Calculated properties

DFT (r2SCAN) predicts that tetragonal VCo₂Al₃ intermetallic (P4/mmm) has a per-atom electron population of the occupied V(3d) states of 4.0, a vanadium 3d band centre (filled states only, Fermi level at zero) of -1.60 eV, a per-atom electron population of the occupied Co(3d) states of 8.1, a cobalt 3d band centre (filled states only, Fermi level at zero) of -1.91 eV, a per-atom electron population of the occupied Al(3p) states of 2.3 and an aluminum 3p band centre (filled states only, Fermi level at zero) of -3.99 eV.

DFT (r2SCAN) gives Pd8Au2As (P4/mmm) a per-atom electron population of the occupied Pd(4d) states of 9.3, a palladium 4d band centre (filled states only, Fermi level at zero) of -2.42 eV, a per-atom electron population of the occupied Au(5d) states of 9.7, a gold 5d band centre (filled states only, Fermi level at zero) of -3.94 eV, a per-atom electron population of the occupied As(4s) states of 1.6 and an arsenic 4s band centre (filled states only, Fermi level at zero) of -12.40 eV.

DFT (r2SCAN) predicts that monoclinic Ce₃ONSe₂ (C2/m) has a per-atom electron population of the occupied N(2p) states of 3.8, a normalized first moment of the occupied N 2p projected density of states about the VBM of -3.08 eV, a per-atom electron population of the occupied Se(4p) states of 4.6 and a normalized first moment of the occupied Se 4p projected density of states about the VBM of -3.65 eV.

DFT (r2SCAN) gives orthorhombic BaPd₄As₂ (barium palladium arsenide) (Cmmm) a per-atom electron population of the occupied Ba(5p) states of 6.0, a barium 5p band centre (filled states only, Fermi level at zero) of -13.58 eV, a per-atom electron population of the occupied Pd(4d) states of 9.3, a palladium 4d band centre (filled states only, Fermi level at zero) of -2.84 eV, a per-atom electron population of the occupied As(4s) states of 1.7 and an arsenic 4s band centre (filled states only, Fermi level at zero) of -11.45 eV.

DFT (r2SCAN) predicts that TiNiRhAl (F-43m) has a per-atom electron population of the occupied Al(3p) states of 2.5 and a normalized first moment of the occupied Al 3p projected density of states about the VBM of -3.66 eV.

DFT (r2SCAN) gives orthorhombic Sc₂Pt₆Al₁₅ intermetallic (Cmcm) a per-atom electron population of the occupied Sc(3d) states of 1.9, a scandium 3d band centre (filled states only, Fermi level at zero) of -1.67 eV, a per-atom electron population of the occupied Pt(5d) states of 9.0, a platinum 5d band centre (filled states only, Fermi level at zero) of -4.47 eV, a per-atom electron population of the occupied Al(3p) states of 2.2 and an aluminum 3p band centre (filled states only, Fermi level at zero) of -3.66 eV.

DFT (r2SCAN) predicts that Zn5Ga12Al2 (C2/m) has a per-atom electron population of the occupied Zn(3d) states of 9.9, a zinc 3d band centre (filled states only, Fermi level at zero) of -7.82 eV, a per-atom electron population of the occupied Ga(4s) states of 1.3, a gallium 4s band centre (filled states only, Fermi level at zero) of -6.01 eV, a per-atom electron population of the occupied Ga(4p) states of 2.2 and a gallium 4p band centre (filled states only, Fermi level at zero) of -3.71 eV.

DFT (r2SCAN) predicts that monoclinic Ba₅P (barium phosphide) (C2/m) has a per-atom electron population of the occupied Ba(5p) states of 6.0, a barium 5p band centre (filled states only, Fermi level at zero) of -14.79 eV, a per-atom electron population of the occupied P(3p) states of 5.0 and a phosphorus 3p band centre (filled states only, Fermi level at zero) of -2.39 eV.